Computed values

* boron migrating through the Si⁰-Si³⁺-O linkage (entry 1, Si-Si distance 2.34 Å, Si-O-Si bond angle 115°) in model E of the SiO2/Si(110) interface with total charge +1 and -2.0% applied strain: PET-MAD (a learned potential) energy after the jump minus energy before -0.250 eV, activation energy for migration 1.02 eV
* Σ9(114) boundary in molybdenum with sulfur occupying interstice 1 in a simulation cell 2 times the base size: PET-MAD (a learned potential) segregation energy per defect -2.40 eV, excess free volume 0.466 Å
* amorphous Ti0.50Ge0.50 contact on Ge (sample 2) with C at void site 1 of the film, next to 3 Ti and 1 Ge atoms: a tunnelling model on r2SCAN (VASP, relaxed) log10(ρc [Ω·cm²]) -9.28
* substitutional B on Si site 1 of plane 3, with 4 Si nearest neighbors, in sample 3 of an amorphous Co0.50Si0.50 contact to Si: r2SCAN added volume ΔV from the dopant -10.5 Å^3, post-dopant-removal residual energy -0.022 eV, absolute residual volume change after dopant removal 0.38 Å^3
* oxygen adlayer on a Mo(110) slab strained by +2.2%: r2SCAN (VASP, four layers) adsorption energy ΔE_O at θ = 1/4 ML -4.49 eV, adsorption energy of oxygen on increasing the coverage from 1/4 to 1/2 ML -4.21 eV, O adsorption energy (θ = 1/2 → 1 ML) -3.67 eV, wavenumber of the perpendicular mode of adsorbed O at 1/4 ML 481 cm-1
* oxygen adsorbed on Rh(111): HSE06 (our DFT code, free layers: 2, layers: 4) adsorption energy ΔE_O at θ = 1/4 ML -2.06 eV, change in surface work function upon adsorption of 1/4 ML 1.03 eV
* sample 6 of the Si/amorphous Ti0.50Si0.50 junction with Si replaced by S at site 5 of the film (neighbour shell of 6 Ti and 2 Si): HSE06 + spin-orbit coupling bulk-to-site segregation energy -2.47 eV, electron barrier height shift -0.0239 eV
* H3Ge-OH bond activation by insertion of AlH: MP2 (Psi4, basis: jun-cc-pV(Q+d)Z) binding energy E_b of the complex 57.31 kJ mol⁻¹, ΔE‡_ins -29.17 kJ mol⁻¹, E(products) − E(reactants) -275.63 kJ mol⁻¹
* As for Si in plane 5 (site 1, with 4 Si as neighbours) at a contact of amorphous Ti0.50Si0.50 on Si, sample 3: a tunnelling model on r2SCAN (VASP, relaxed, k points: 4) log10(ρc [Ω·cm²]) -9.55
* sample 2 of the Ge/amorphous Ti0.50Ge0.50 junction with Ge replaced by S at site 7 of the film (neighbour shell of 4 Ti and 1 Ge): PET-MAD (a learned potential, unrelaxed) bulk-to-site segregation energy -2.83 eV
* the insertion of Al(SiH3) into H3Si-OH: HSE06 (PySCF) binding energy E_b of the complex 45.28 kJ mol⁻¹, ΔE‡_ins -12.53 kJ mol⁻¹, E(products) − E(reactants) -182.75 kJ mol⁻¹
* oxygen adlayer on a Hf(0001) slab strained by +3%: r2SCAN (our DFT code, free layers: 2, layers: 6, vacuum ang: 20) adsorption energy ΔE_O at θ = 1/4 ML -6.58 eV, adsorption energy of oxygen on increasing the coverage from 1/4 to 1/2 ML -6.33 eV, wavenumber of the perpendicular mode of adsorbed O at 1/4 ML 442 cm-1